Computed values

| Compound | Symmetry | System | Method | Remark | Result |
|---|---|---|---|---|---|
| surface reaction CH2CHCH2* + O* ⟶ CH2CCH2* + OH* on the Ru(0001) slab | - | - | harmonic transition-state theory on r2SCAN+rVV10//rev-vdW-DF2 | the same calculation in rev-vdW-DF2 missed its lab check on barriers | log10(kf/s⁻¹) at 200 °C, per site at unit coverages -3.6; log10(kf/s⁻¹) at 300 °C, per site at unit coverages -0.6; log10(kf/s⁻¹) at 400 °C, per site at unit coverages 1.5; log10 of the reverse reaction rate per site in s⁻¹ at unit coverages and 300 °C 5.0 |
| reaction Si3Cl8⁺(g) → Si(SiCl3)Cl2(g) + SiCl3⁺(g) | - | parent molecule: octachlorotrisilane | ωB97M-V//ωB97X-D3(BJ) | not checked against measurements | dissociation energy at 0 K 1.63 eV |
| fragmentation of surface-bound CH3CH into surface-bound CH3 and CH on the silicon-terminated (10-11) face of MoSi2 in its hexagonal form | - | - | RPBE//rev-vdW-DF2 | not checked against measurements | reaction energy E_rxn, non-interacting separate adsorbates 0.13 eV |
| surface dissociation step CH2NH* + * → CHNH* + H* on Al/Ir-terminated IrAl(110) | - | - | harmonic transition-state theory on optB88-vdW//rev-vdW-DF2 | the same calculation in rev-vdW-DF2 missed its lab check on barriers | log10 of the forward rate constant in s⁻¹ at 200 °C 7.4; log10 of the forward rate constant in s⁻¹ at 300 °C 8.4; log10 of the forward rate constant in s⁻¹ at 400 °C 9.1; log10 of the reverse reaction rate per site in s⁻¹ at unit coverages and 300 °C 4.6; log₁₀ of the surface reaction probability per collision from the gas phase at 300 °C 0.0 |
| near-interface regular Ga–O bond, a-HfO2 on a-InGaZn4O7 | - | 2.1 Å into the amorphous InGaZn4O7 from interface 1, total charge 0, reaction: Ga-O + H2 → Ga-H + H-O | HISS | one path at one site in one model; not checked against measurements | initial-state energy, EIS, with the lone neutral site and H2 in the gas phase as the energy zero 1.09 eV; energy of the transition state with respect to the neutral site plus free H2 1.44 eV |
| baddeleyite-type HfO2 | - | O-site vacancy neighboring a Mg atom occupying a Hf lattice site, charge 0, on the O site with 3 Hf at 2.04 to 2.14 Å, atom: O with 2 Hf at 2.01 to 2.09 Å and 1 Mg at 2.05 Å, 2.1 Å from the defect | HSE06 ΔSCF on r2SCAN geometries | such values missed their lab check | O 1s core-level shift relative to the same site in the perfect crystal -0.60 eV; O 1s core-level binding energy shift relative to the average over O sites in the perfect crystal -0.86 eV |
| gas-phase dissociation SbH2Ph⁺ → SbH2⁺ + Ph | - | - | ωB97M-V//ωB97X-D3(BJ) | not checked against measurements | dissociation energy at 0 K 3.09 eV |
| Rh | - | Ag-vacancy complex, at the global minimum of its migration energy profile | DFT (PBEsol) | this method missed its lab check | minimum principal component of the elastic dipole tensor (positive = expansive) -4.6 eV; middle principal value of the elastic dipole tensor Pij (positive = expands the crystal) -3.2 eV; elastic dipole tensor, max. principal value (> 0 for expansion) -2.3 eV |
| ZnO | - | N atom occupying an O lattice site neighboring a N atom occupying an O lattice site, charge-state-specific ground-state geometry | r2SCAN meta-GGA | the pair may not be bound; not checked against measurements | relaxation volume for q = -2, EF at the VBM 1.1 Å^3; relaxation volume ΔV_rel of the -2 charge state, Fermi energy at the conduction band edge -2.2 Å^3; formation energy shift per percent of tensile biaxial (001) strain, q = -2, at EF = EV 4 meV/%; dE_f/dε for uniaxial stress ∥ [100] (ε > 0 in tension, q = -2, EF = E_VBM, min. over orientations) -6 meV/%; max ∂E_form/∂ε for [100] uniaxial stress, tension positive, maximum taken over orientations, charge state q = -2, εF = VBM 5 meV/% |
| bare (111)-oriented iridium surface | - | C atom (bonded to 3 H and C; C-C 1.53 Å) of intact adsorbed Ru(EtCp)2, adsorbate coverage of 0.98 per nm² | r2SCAN ΔSCF on r2SCAN+rVV10 geometries | not checked against measurements; partly dissociated, with a bond stretched by over 18%; at best metastable, as a reacted form is lower; the hole is probably overscreened in this small cell; a charge-transfer final state, so the main line may lie higher | core-level C 1s binding-energy shift (relative to C bonded to 3 H and C in gaseous Ru(EtCp)2, after adding the adsorbate-free surface's work function) 1.06 eV; final-state (screening) part of the C 1s shift (relative to C bonded to 3 H and C in gaseous Ru(EtCp)2, after adding the adsorbate-free surface's work function) -0.96 eV |
| Cu (111), bare | - | reaction [C5H9O2]* + Ru(tmm)(CO)3 → [C5H9O2]Ru(tmm)(CO)2* + CO (Ru(tmm)(CO)3 = tricarbonyl(trimethylenemethane)ruthenium) at a full inhibitor layer of pivalic acid (bound by tBuCOOH → C5H9O2* + ½ H2; 3.4 per nm²), slab cell with a surface area of 1.48 nm² | optB88-vdW//r2SCAN+rVV10 | not checked against measurements | final-state energy with products adsorbed, relative to reactants at infinite separation 1.09 eV; reaction energy from the separated reactants to the separated products 2.00 eV |
| O vacancy near the interface of HfO2/SiO2 on Si(110) | - | 0.3 Å into the amorphous SiO2 from interface 1, the upper (110) face of Si against SiO2, total charge 0, reaction: Si-Si + H2 → Si-H + H-Si | HISS + transition-state theory with a kT/h prefactor | one path at one site in one model; not checked against measurements | log10 of the zero-point-energy-corrected forward reaction frequency in Hz (s⁻¹) at 125 °C -2.0; log10 of the zero-point-energy-corrected forward reaction frequency in Hz (s⁻¹) at 400 °C 4.3; zero-point-corrected log10 of the reverse reaction rate in s⁻¹ at 125 °C -19.2; zero-point-corrected log10 of the reverse reaction rate in s⁻¹ at 400 °C -5.9 |
| Mo + Hf system (two neutral atoms in free space) | - | zero of energy at infinitely separated atoms, lowest electronic state obtained | scalar-relativistic PBE0 | not checked against measurements | interatomic potential at 0.35 Å 10124.6 eV; interatomic potential at 0.4 Å 6932.8 eV; interatomic potential at 0.45 Å 4857.6 eV; interatomic potential at 0.5 Å 3415.5 eV; interatomic potential at 0.6 Å 1785.9 eV; interatomic potential at 0.7 Å 1010.0 eV |
| AlCl3 adsorbed at the bare (110) facet of RuO2 | - | molecular adsorption, coverage 0.85 nm⁻² | rev-vdW-DF2 | the same calculation in r2SCAN+rVV10 missed its lab check; counts from the monomer, though the vapour can be largely dimers | adsorption energy, negative when adsorption is favourable -2.97 eV |
| tungsten-containing Σ = 3 (110) twist boundary in body-centred cubic Mo | - | 1.19 solute atoms/nm² | RPBE | the same calculation in r2SCAN missed its lab check; the solute's site lies off the boundary plane | min. E_seg, E(most stable segregation site) − E(most stable site in bulk Mo) 0.01 eV |
| monoclinic InGaZnO4 | P2/m, No. 10 | Li atom occupying a Zn lattice site neighboring a F atom occupying an O lattice site, Ga and Zn ordered in rows, charge +1, spin 1/2, on the O site with 3 In and 1 Zn at a mean 2.12 Å, about Cs symmetry, nucleus: O with 1 Ga at 1.93 Å and 3 In at 2.20 to 2.29 Å, 2.73 Å from the atom with the most spin, mean of 2 alike | r2SCAN on HSE06 geometries | in a test radical the isotropic part was over 25% off the all-electron value | isotropic ¹⁷O hyperfine constant A_iso -2.97 MHz; anisotropic ¹⁷O hyperfine coupling constant b (A∥ = a + 2b) -7.87 MHz |
| amorphous SiO2 with 4.1 OH/nm² | - | reaction O-H* + HfCp2Me2 → O-Hf(C5H5)2Me* + CH4 (HfCp2Me2 = bis(cyclopentadienyl)dimethylhafnium) at a full inhibitor layer of acetic acid (bound by AcOH + OH* → C2H3O2* + H2O; 3.4 per nm²), slab cell with a surface area of 1.45 nm² | ωB97M-V//r2SCAN+rVV10 | not checked against measurements; one patch of a glass that a learned potential made; the slab has a lower form | ETS relative to the separated reactants 0.86 eV; barrier height measured from the adsorbed state 1.76 eV; inhibitor-induced shift in transition-state energy (inhibited minus uninhibited surface, each at its best site) 1.52 eV |
| non-polar orthorhombic (Pbcn) HfO2 with Zr on 25% of the cation sites, with the dopants filling adjacent cation planes in turn, normal to the polar phase's c axis | - | stress-free, Hf24Zr8O64 cell | r2SCAN+rVV10 | not checked against measurements | total energy difference with respect to the polar Pca2_1 polymorph 77.2 meV per formula unit |
| gaseous TeI3 | - | name: tellurium triiodide | CCSD(T)//ωB97X-D3(BJ) | not checked against measurements; probably a little low, as the bonds to iodine come out too short | vertical EA 2.89 eV; VDE of the anion 3.86 eV |
| vitreous GeS2 | - | one Ar atom | rev-vdW-DF2 on r2SCAN+rVV10 geometries | not checked against measurements; a learned potential made the glass; in some cells the top is approximate, as no saddle converged, or what the saddle joins is unconfirmed, or the barrier is only a lower bound for its path | activation energy for permeation, from the gas phase to the top of the easiest path through the glass (median of 5 cells) 0.59 eV; median Ea for diffusion (highest transition state on the easiest route through the glass vs. the most stable site, n = 5 cells) 0.76 eV |
| gaseous GeF(OH)3⁻ | - | doublet, anion of: fluorotrihydroxygermane | ωB97X-D3(BJ) | - | Hirshfeld atomic charge of Ge 0.29 e; Hirshfeld atomic charge of F -0.40 e; lowest Hirshfeld charge on a single hydroxo ligand -0.30 e; highest sum of O and H Hirshfeld charges within one hydroxo ligand -0.28 e; Hirshfeld ρs(Ge) 0.61; Hirshfeld ρs(F) 0.12 |
| NiAl | Pm-3m | Ti on Al's site | RPBE + defect scattering theory | not checked against measurements | dρ_0/dc (c → 0) 6.32 μΩ cm per at.% |
| cubic Cu2O | Pn-3m, No. 224 | Cd atom occupying a Cu lattice site | r2SCAN meta-GGA | - | r_min(Cd–O), charge state q = +1 2.13 Å; Cd off-site displacement, q = +1 0.01 Å; r_min(Cd–O), charge state q = 0 2.23 Å; Cd off-site displacement, q = 0 0.54 Å; r_min(Cd–O), charge state q = -1 2.31 Å; Cd off-site displacement, q = -1 0.43 Å |
| Σ51 (551)[1-10] symmetric tilt grain boundary in diamond-cubic C | - | - | HSE06 hybrid DFT | not checked against measurements; may not be converged | work of separation 8.55 J m⁻² |
| gaseous GaF3(py) | - | name: trifluoro(pyridine)gallium | binary-encounter-Bethe (BEB) theory on Hartree-Fock orbitals with an ωB97M-V threshold | not checked against measurements | kiz (Maxwellian, Te = 2 eV) 1.1e-16 m³/s; kiz (Maxwellian, Te = 3 eV) 1.3e-15 m³/s; kiz (Maxwellian, Te = 5 eV) 1.1e-14 m³/s; kiz (Maxwellian, Te = 10 eV) 7.5e-14 m³/s |
| shorted capacitor of monoclinic (P21/c) Hf0.5Zr0.5O2 (001) between Ti-ended TiN(111) electrodes | - | 8 cation planes thick, ordered alloy, clamped to the polar phase's lattice, twofold axis a along the polar phase's long axis, rock-salt TiN strained to fit the film, abrupt single-domain model | r2SCAN+rVV10 | not checked against measurements; the reference film became distorted at an interface | relative energy E_rel (reference: same electrode/film/electrode stack with a polar film) 17 meV per formula unit; part of the energy relative to the polar capacitor that comes from the two interfaces and the field 0.50 J/m² |
| Ni(111) with adsorbed CNC(CH2)NC | - | - | RPBE//rev-vdW-DF2 | the same calculation in rev-vdW-DF2 missed its lab check | formation energy referenced to gas-phase CH4, NH3 and H2 7.74 eV |
| wurtzite-type CoO(0001) surface with a bridging OH coverage of 5.7 nm⁻² (model of the native oxide of Co) | - | reaction O-H* + HfCp(OMe)3 → O-Hf(C5H5)(OMe)2* + MeOH (HfCp(OMe)3 = (cyclopentadienyl)trimethoxohafnium), slab cell with a surface area of 1.40 nm² | r2SCAN+rVV10 | this method missed its lab check on barriers; includes a rearrangement of the surface | barrier height measured from the adsorbed state 0.36 eV |
| aqueous [Y(OH)2(H2O)5]⁺ | - | capped octahedral, singlet | ωB97M-V/SMD//B3LYP-D4 with no outer waters | - | minimum Y–OH Wiberg bond order 0.66; WBI_max(Y–OH) 0.68; minimum Y–water Wiberg bond order 0.26; max. WBI(Y–OH2) 0.29 |
| cubic Al3Sc | Pm-3m, No. 221 | Au atom occupying an Al lattice site | optB86b-vdW on r2SCAN geometries | not checked against measurements | heat of solution of gold (references: bulk Au and bulk Al) -0.72 eV |
| gaseous [(InH3)2]⁻ | - | doublet, rearranged, anion of: indium trihydride dimer | ωB97X-D3(BJ) | - | zero-point vibrational energy 0.930 eV; lowest harmonic vibrational frequency 95 cm-1; max. harmonic vib. freq. 1729 cm-1 |
| wurtzite Ga0.75Sc0.25N with 12.5% La on the cation sublattice | - | stress-free, Ga30Sc12La6N48 SQS supercell, one configuration, monodomain | HSE06 hybrid DFT | not checked against measurements | stiffness coefficient C11 232 GPa; stiffness coefficient C12 126 GPa; stiffness coefficient C13 110 GPa; stiffness coefficient C33 212 GPa; stiffness coefficient C44 67 GPa |